DFT results

S1 Sb2 Te2 (space group #10) (uniaxial [010] strain of -1%) was studied in rev-vdW-DF2, where its median optical transition energy E$_{med}$ equals 1.522 eV, its strain-induced change in total energy equals 0.537 meV/atom and its σ (uniaxial, tension positive) equals -0.569 GPa.
Cs2 F6 Re1 (space group #164) was studied in DFT (r2SCAN), where its median optical transition energy E$_{med}$ equals 13.34 eV.
Ga2 S2 Se1 Te1 Zn1 (space group #1) was studied in DFT (LDA), where its median optical transition energy E$_{med}$ equals 4.712 eV.
Within TASK, Ag1 Al1 Se2 (space group #115) is found to have a median optical transition energy E$_{med}$ of 7.232 eV.
Within DFT (r2SCAN), In1 S1 (space group #58) ([010]–[100] shear strain: +1.12%) is found to have a median optical transition energy E$_{med}$ of 4.635 eV, a strain-induced change in total energy of 0.297 meV/atom and a shear stress of 0.342 GPa.
Within DFT (r2SCAN), Bi2 Ca2 Se1 Sr2 (space group #139) (1 GPa) is found to have a median optical transition energy E$_{med}$ of 3.180 eV.
Be1 Hg3 Se1 Te3 (space group #38) (3 GPa) was studied in TASK, where its median optical transition energy E$_{med}$ equals 4.027 eV.
Within BEEF-vdW, Se1 Te7 Zn8 (space group #25) ([100]–[001] shear strain: +3.6%) is found to have a median optical transition energy E$_{med}$ of 4.457 eV.
C5 N4 (space group #161) (biaxially strained by +1% in the (11$\bar{2}$0) plane) was studied in HSE06+BSE, where its median optical transition energy E$_{med}$ equals 10.52 eV.
Within LAK, Ge2Sn2STe3 (space group P4mm) is found to have a median optical transition energy E$_{med}$ of 1.689 eV.
Within HSE06+BSE, Cl6 Cs1 I1 (space group #148) (biaxially strained by -3% in the (0001) plane) is found to have a median optical transition energy E$_{med}$ of 7.420 eV.
Within DFT (r2SCAN), Ag2 Cd1 Cs2 Mg1 S4 (space group #21) (at the lattice parameters of Cs$_2$MgZnAg$_2$S$_4$) is found to have a median optical transition energy E$_{med}$ of 6.287 eV.
Ga4Al4P5As3 (space group Pmm2) (at 8 GPa) was studied in DFT (r2SCAN), where its median optical transition energy E$_{med}$ equals 5.134 eV.
Within vdW-DF2, Cu3 La3 Sb4 (space group #220) (biaxially strained by +1.5% in the (110) plane) is found to have a median optical transition energy E$_{med}$ of 1.884 eV, a strain-induced change in total energy of 3.818 meV/atom and a mean in-plane normal stress in the tension-positive convention of 1.519 GPa.
Within LAK, B4BiAsSb2 (space group Amm2) is found to have a median optical transition energy E$_{med}$ of 5.187 eV.
Ca3 Ga2 O6 (space group #139) (uniaxial [100] strain of -2%) was studied in TASK, where its median optical transition energy E$_{med}$ equals 10.70 eV.